Simulation summary

At the LAK on r2SCAN geometries level, an O vacancy holding one H (charge 0; with one electron trapped on metals) in amorphous Ga2O3 (remark: not checked against measurements; a learned potential made the glass; such forms are almost never the stable ones; some sites may ionize in a larger cell) shows a total In, Ga and H hyperfine broadening of the ESR signal (1σ), average of 23 sites of 113.1 mT, a minimum standard deviation of the full EPR spectrum due to In, Ga and H hyperfine coupling among 23 sites of 40.8 mT, a maximum standard deviation of the full EPR spectrum due to In, Ga and H hyperfine coupling among 23 sites of 194.1 mT and a standard deviation (1σ) across 23 sites of the overall rms ESR linewidth from In, Ga and H hyperfine coupling of 43.4 mT.
At the HSE06 level, an O-site vacancy (VO) in C-type Y₂O₃ (charge +1, spin 1/2, about C1 symmetry, nucleus: O with 4 Y at 2.17 to 2.35 Å, 6.23 Å from the atom with the most spin) shows an isotropic ¹⁷O hyperfine constant A_iso of -7.99 MHz, a ¹⁷O dipolar hyperfine coupling T (A∥ = a_iso + 2T) of -1.32 MHz, an oxygen-17 quadrupole coupling constant (QCC) of -0.80 MHz, a quadrupolar asymmetry parameter η_Q of 0.50, a Voronoi atomic spin population ρ of 0.009 electrons and a N_s↑ − N_s↓ in the atom's PAW sphere of 0.001 electrons.
According to DD-PBE0 on HSE06 geometries, Ta in an interstitial position (Taᵢ) in monoclinic HfO₂ (charge -2, spin 1/2, about C1 symmetry, nucleus: Hf with 7 O at 2.04 to 2.28 Å, 3.5 Å from the atom with the most spin) (remark: this charge is never the stable one) has a Voronoi atomic spin population ρ of 0.022 electrons.
At the optB88-vdW on rev-vdW-DF2 geometries level, an ordered monolayer of the alkyne C20H38 (R-C≡CH → RCC* + ½ H2, R = octadecyl) on bare (111)-oriented copper surface (grafting density 5.21 molecules/nm², 2 per simulation cell) (remark: not checked against measurements) shows a monolayer formation energy per molecule from the uncoated substrate and the vapor (negative values favorable) of -2.70 eV.
According to PBEsol ΔSCF on HSE06 geometries, a Hf atom (bonded to 6 O at 2.03 to 2.12 Å; 2.8 Å into the amorphous HfO2 from the interface) in a stack of amorphous HfO2 on amorphous In2O3 (remark: atoms' shifts narrowly missed their lab check; one small model of the interface; the frozen core made Hf's shifts 21% too large in test molecules) has a Hf 4f core-level shift with respect to the mean binding energy in the a-HfO₂ interior of -0.55 eV, an initial-state Hf 4f core-level shift with respect to the average line position inside the a-HfO₂ of -0.58 eV and a final-state contribution to the Hf 4f core-level shift relative to the mean line inside the amorphous HfO₂ of 0.03 eV.
At the RPBE//rev-vdW-DF2 level, the reaction SiH2N(C(CH3)(NCH3))(CH3)* → SiHN(C(CH3)(NCH3))(CH3)* + H* on Si-terminated MnP-type RhSi(011) (axes b < a < c) shows a forward barrier E_a,fwd, referenced to the adsorbed reactant of 0.20 eV.
At the r2SCAN+rVV10 level, the reaction RuCpEt(CO)2 → Ru(C5H5)Et(CO)* + CO (RuCpEt(CO)2 = dicarbonyl(cyclopentadienyl)(ethyl)ruthenium) on β-Si₃N₄(0001) surface with OH and NH densities of 6.0 and 6.0 nm⁻², respectively (1.50 nm² supercell) (remark: this method missed its lab check on barriers; the slab has a lower form) shows an activation barrier from the adsorbed state of 2.18 eV and a transition-state level, with the zero of energy at the separated reactants of 1.43 eV.
At the rev-vdW-DF2 level, an ordered monolayer of the thiol C6H5F9S (R-SH → RS* + H*, R = 1H,1H,2H,2H-perfluorohexyl, H* on a surface anion) on bare α-Al2O3(0001) (2.04 molecules per nm², 2 per cell) (remark: this kind of calculation missed its lab check) shows a z_max(molecules) − z_max(uncoated surface), excluding H atoms of 7.2 Å.
At the vdW-DF2 level, iPrOH adsorbed on bare TiN(111), ending in Ti (molecular adsorbate, areal density 1.08 nm⁻²) (remark: at best metastable, as a reacted form is lower in r2SCAN+rVV10) shows a min. d(O–Ti), adsorbate O to surface Ti of 2.37 Å.
According to ωB97M-V//ωB97X-D3(BJ), gaseous SiCl2(NMe2) (name: dichloro(dimethylamido)silicon) (remark: not checked against measurements) has a vertical IE of 7.69 eV, an adiabatic ionization energy of 6.55 eV, an E(neutral) − E(anion) with both at the neutral equilibrium geometry of 1.20 eV, an electron affinity E(optimized neutral) − E(optimized anion) of 2.39 eV and a vertical electron detachment energy of the anion of 3.33 eV.
According to PBEsol, AuCu3-type LaPd₃ (structure optimized with r2SCAN) has a G/A (ballistic) across (001) of 0.351 ×10¹⁵ S/m², a G/A (ballistic) across (110) of 0.393 ×10¹⁵ S/m² and a G/A (ballistic) across (111) of 0.419 ×10¹⁵ S/m².
According to rev-vdW-DF2, the reaction HI* → H* + I* on Al/Ni-terminated NiAl(110) precovered with 10.7 O per nm² (surface cell area 0.94 nm²) (remark: not checked against measurements; the surface itself rearranges; an adsorbed state may be short-lived) has a ΔE of reaction with adsorbates at infinite separation of -1.34 eV.
At the LAK on r2SCAN geometries level, an O atom (neighbours In at 2.09 Å (which has 4 O), In at 2.20 Å (6 O), In at 2.28 Å (5 O), In at 2.33 Å (6 O); 3.49 Å from the defect) at an O vacancy (charge +1; the missing O was bonded to 1 In, 1 Ga and 1 Zn; nearest metals Ga at 1.7 Å, In at 2.2 Å, Zn at 3.0 Å, Zn at 3.4 Å and Zn at 3.8 Å) in amorphous InGaZnO₄ with a low mass density of 5.24 g cm⁻³ (remark: a learned potential made the glass; this form is never the stable one in HSE06) shows a N_s↑ − N_s↓ in the atom's PAW sphere of 0.003 electrons and a p spin population ρ_p inside the atom's PAW sphere of 0.059 electrons.
According to DD-RSH-CAM, interstitial Ar in 4H-SiC in P63mc has a r_min(Ar–C), charge state q = +2 of 1.73 Å, a r_min(Ar–C), charge state q = +1 of 2.01 Å and a r_min(Ar–Si), charge state q = 0 of 2.01 Å.
At the r2SCAN+rVV10 level, one CO molecule in hydrogenated amorphous SiC with 42 atomic percent hydrogen (simulated as Si₄₀C₄₄H₆₀) (passing through one cell's bottleneck ring (10 Si, 10 C), centered 1.61 Å from the nearest glass atom before insertion, nearest contact C···H = 1.85 Å) (remark: not checked against measurements; the glass is a bond-switching model; for the intact gas, which may also react with the glass) shows a permeation energy barrier ΔE_perm (top of the easiest pathway through the glass, with the free gas as zero) of 1.73 eV, a diffusion barrier (highest point on the lowest-barrier path through the glass, relative to the lowest-energy site) of 2.09 eV and a change in the permeation barrier due to zero-point motion of 0.05 eV.
At the r2SCAN+rVV10 level, the reaction O-SiH2(NEt2)* + H → O-SiH(NEt2)* + H2 (hydrogen abstraction by a radical; following O-H* + SiH2(NEt2)2 → O-SiH2(NEt2)* + HNEt2; the grafted Si is bonded to one O of the surface) on hydroxylated (101) surface of α-cristobalite SiO₂, 4.9 OH nm⁻², all single silanols (1.63 nm² surface cell) shows a ZPE correction to the adsorption energy of the unreacted adsorbed state of 0.03 eV and a ZPE(separated products) − ZPE(separated reactants) of 0.02 eV.
According to r2SCAN+rVV10, perovskite SrTiO3 ((111) film at +0.5% biaxial strain, space group Cc) (remark: not checked against measurements; its symmetry isn't settled) has a CN_eff(Ti) of 5.9, a max. Ti displacement from ideal site of 0.08 Å and a max. O displacement from ideal site of 0.13 Å.
At the LAK on r2SCAN geometries level, a Zn atom (bonded to 4 O; 3.70 Å from the defect) at an O vacancy (charge +2; the missing O was bonded to 4 Zn; nearest metals Zn at 2.4 Å, Zn at 2.5 Å, Zn at 2.5 Å, Zn at 2.6 Å and Zn at 2.8 Å) in In-Zn-O in the amorphous phase (In:Zn at. ratio 1:3) (remark: such values missed their lab check; a learned potential made the glass) shows a C_Q(⁶⁷Zn) of 16.6 MHz.
At the r2SCAN with HSE06 band edges + a polaron self-interaction correction level, Er on Al's site in wurtzite AlN in P63mc (remark: the host's gap may be too narrow; 4f levels left out) shows a charge-state transition level (+1/0) referenced to the VBM of 0.44 eV and a charge-state transition level (+1/0) under the CBM of 5.16 eV.
At the HSE06 level, a H–vacancy defect pair (Hᵢ–V_C) in cubic diamond (C) (charge -2, spin 1/2, about Cs symmetry, nucleus: C with 4 C at 1.51 to 1.56 Å, 1.51 Å from the atom with the most spin, mean of 2 alike) shows a ¹³C hyperfine A-tensor eigenvalue closest to zero of -4.37 MHz, a ¹³C hyperfine tensor eigenvalue with the second-largest absolute value of -9.80 MHz, a largest-magnitude principal value of the ¹³C hyperfine tensor of -9.87 MHz and a core polarisation term of the ¹³C isotropic HFCC of 0.79 MHz.
According to rev-vdW-DF2, CoCp(CO)2 adsorbed on Al/Co-terminated CoAl(110) (remark: the program warned about an electronic state) has an adsorption-induced change in zero-point energy of -0.02 eV, a total net Bader charge summed over the adsorbate atoms of -0.93 e, an adsorption-induced work function shift Δφ for a surface area of 1.6 nm² per adsorbate of -0.30 eV and a largest harmonic frequency of the adsorbed species of 3163 cm^-1.
According to PBEsol, symmetric [11̄00] tilt GB on the (112̄5) plane in hcp Os (remark: the same calculation in r2SCAN missed its lab check) has an interfacial energy of the grain boundary of 2.788 J/m².
According to r2SCAN, an O atom (bonded to 4 In; 3.76 Å from the defect) at an O vacancy (charge +2; the missing O was bonded to 2 In and 1 Ga; nearest metals Ga at 2.5 Å, In at 2.5 Å, In at 2.6 Å, Ga at 2.7 Å and In at 3.4 Å) in In-Ga-O in the amorphous phase (In:Ga at. ratio 1:1) (remark: not checked against measurements; a learned potential made the glass; without the cell's charged background, about 0.2 eV higher per unit of positive charge; with the core hole its sign may differ) has an initial-state contribution to the O 1s binding energy shift from the average over O atoms in the defect-free film of 0.03 eV and a ΔE_B(O 1s, initial state) with respect to the same site in the defect-free cell of -0.14 eV.
At the ωB97M-V/SMD//B3LYP-D4 level, Sc–O bond cleavage in Sc(OH)F(H₂O)-OSc(OH)₂(H₂O) (a cluster model of Sc₂O₃) by HF in aqueous solution (pathway with the entering group first bound to the metal, at 1 M etchant with 3 more explicit waters) (remark: this method missed its lab check; the change with temperature is unreliable; the metal has fewer neighbors than in many solids, so may react far more easily than its film; the metal may hold too few waters; ωB97M-V's barriers on metals are below measured ones; forms with a further bridge, which can be much lower, were left out) shows a ΔG‡(80 °C, largest rise from reactants or any earlier minimum) of 43.8 kJ/mol and a log10 of the reaction rate per bond in 1/s from the Eyring equation at 80 °C with 1 M etchant of 6.4.
According to r2SCAN molecular dynamics, one impact of a neutral 6.8 eV Xe atom on clean (111)-oriented platinum surface (incident angle 30° (0° = normal), undeflected path 0.83 Å from one Pt and 1.94 Å from a second, both in the top layer, sample at 0 K, depths referenced to the topmost host atom, negative outward) (remark: one trajectory, not a mean) has a projectile–nearest-atom separation at 126.4 fs of 2.52 Å, a projectile–nearest-atom separation at 162.4 fs of 2.90 Å, a projectile–nearest-atom separation at 198.4 fs of 3.20 Å, a projectile–nearest-atom separation at 234.4 fs of 3.58 Å, a projectile–nearest-atom separation at 270.4 fs of 4.02 Å and a projectile–nearest-atom separation at 306.4 fs of 4.49 Å.
At the ωB97M-V//ωB97X-D3(BJ) level, the gas-phase dissociation Se(tBu)Cl⁻ → SeCl + tBu⁻ (remark: not checked against measurements) shows a dissociation energy (T = 0 K) of 4.09 eV.
According to LAK on r2SCAN geometries, an O atom (bonded to 3 In and 1 Zn; to 3 In without the defect; 3.63 Å from the defect) at an O vacancy holding one H (charge +1; as H on metal; the missing O was bonded to 2 In, 1 Ga and 1 Zn; nearest metals Ga at 2.0 Å, In at 2.3 Å, In at 2.5 Å, Zn at 2.5 Å and In at 3.4 Å) in amorphous oxide with a metal composition of In:Ga:Zn = 5:1:3 (remark: such values missed their lab check; a learned potential made the glass; the sign means little, as η is near 1) has a ¹⁷O C_Q of 2.32 MHz.
According to LAK on r2SCAN geometries, an O atom (bonded to 2 In and 1 Ga; 3.14 Å from the defect) at interstitial H (charge +1; as a hydroxyl; nearest metals In at 2.4 Å, In at 2.8 Å, In at 2.8 Å, In at 2.9 Å and Ga at 3.0 Å) in amorphous oxide with a metal composition of In:Ga:Zn = 4:1:1 (remark: such values missed their lab check; a learned potential made the glass) has a ¹⁷O C_Q of 4.93 MHz.
According to PBEsol + transition-state theory with r2SCAN vibrations, the Sc adatom on the CrB-type ScSi(010) surface with mixed Sc/Si termination (without reconstruction, thermodynamically most stable termination) (remark: the same calculation in r2SCAN missed its lab check on pure metals' adatoms; uses lower magnetic states in which it wasn't relaxed) has a log10 D_defect (cm²/s) at 300 °C, ∥ [001] of -4.7, a log10 of the surface mass-transport diffusivity δD (cm³/s) at 100 °C along [001], stoichiometric crystal of -51.5, a log10 of the surface mass-transport diffusivity δD (cm³/s) at 300 °C along [001], stoichiometric crystal of -36.7 and a log10 of the surface mass-transport diffusivity δD (cm³/s) at 400 °C along [001], stoichiometric crystal of -32.6.
According to LAK on r2SCAN geometries, InP:Be (F-43m, N_Be = 7.3×10²⁰ cm⁻³, 3.7% of In sites) (regular array of uncharged dopant atoms, r2SCAN+rVV10-optimized cell of the undoped host, spin-orbit effects omitted) (remark: not checked against measurements) has a hole–dopant scattering potential (rms matrix element × cell volume) for states 0.62 Å⁻¹ apart and 0.28 eV from the band edge of 5 eV Å³.
According to CCSD(T)-corrected RPA+rSE//r2SCAN+rVV10, EtOH adsorbed on bare Si(100), with buckled dimers (p(2×2)) (molecular adsorbate, areal density 0.85 nm⁻²) (remark: this method missed its lab check) has an adsorption energy (negative if bound) of -1.29 eV.
According to TASK on r2SCAN geometries, In-doped 4H-SiC (P6₃mc, 1.0×10²¹ cm⁻³, 2.08% of C sites substituted) (charge-neutral periodic doping, hexagonal site bonded to 4 silicon atoms, cell fixed to the undoped r2SCAN lattice, dopant site symmetry 3m, no spin-orbit interaction) (remark: not checked against measurements; another form is close in energy, and other methods may prefer it) has a theoretical VBM-referenced mean energy of the in-gap impurity band (IB) for majority spin of 1.41 eV, a theoretical energy of the in-gap impurity band bottom in the majority-spin channel with respect to the valence band edge of 1.25 eV, a theoretical E_top − E_VBM of the majority-spin in-gap impurity band of 1.54 eV, an occupancy of the majority-spin in-gap impurity band of 100 %, a percentage indium character of the dopant-induced in-gap band in the majority spin channel of 32 % and a percentage of the dopant-induced majority-spin band in the gap residing on the atoms next to indium of 24 %.